Computed values

Ti3Sn [Pm-3m], As substituting for Sn, 1 in 8; PBEsol; DOS near EF (about ±0.4 eV): 1.399 states/eV per atom
2H-niobium(IV) sulfide [#194], vanadium incorporated on the Nb sublattice, 1 out of 8; TASK; DOS near EF (about ±0.4 eV): 0.411 states/eV per atom; spin polarization P close to the Fermi level: -4.18 %; maximum local spin moment: 1.747 μ_B
BaPd2InAl [Cmme], Sr substituting for Ba, 1 in 6; PBEsol; DOS near EF (about ±0.4 eV): 0.523 states/eV per atom
tetragonal Ga₈PtY₂ [#123], neutral Ga vacancy (V_Ga) (site 3 of 3), 33-site supercell; HSE06; DOS near EF (about ±0.4 eV): 0.289 states/eV per atom
rhombohedral TaBSe [#166], neutral Ta vacancy (V_Ta), 24-site supercell; optB86b-vdW; DOS near EF (about ±0.4 eV): 0.316 states/eV per atom
orthorhombic YLi [#65]; HSE06; DOS near EF (about ±0.4 eV): 0.920 states/eV per atom
tetragonal CoRhSrSi₂ [#119], Ni incorporated on the Si sublattice (Ni_Si), 1 out of 10; r2SCAN+rVV10; DOS near EF (about ±0.4 eV): 0.490 states/eV per atom
orthorhombic In₃Cu₂Ni₂ [#42]; PBEsol; DOS near EF (about ±0.4 eV): 0.403 states/eV per atom
tetragonal Zn₂V₆N [#123]; SG4; DOS near EF (about ±0.4 eV): 0.901 states/eV per atom
tetragonal Pt₂CoSc [#123]; HSE06; DOS near EF (about ±0.4 eV): 0.280 states/eV per atom; spin polarization P close to the Fermi level: -48.12 %; maximum local spin moment: 2.305 μ_B
MgTi2C [R3m], P substituting for C, 1 in 7; PBEsol; DOS near EF (about ±0.4 eV): 0.742 states/eV per atom
triclinic Ta₂Hf₂C₃ [#2], neutral native Hf interstitial (Hfᵢ), 35-site supercell; HSE12s; DOS near EF (about ±0.4 eV): 0.258 states/eV per atom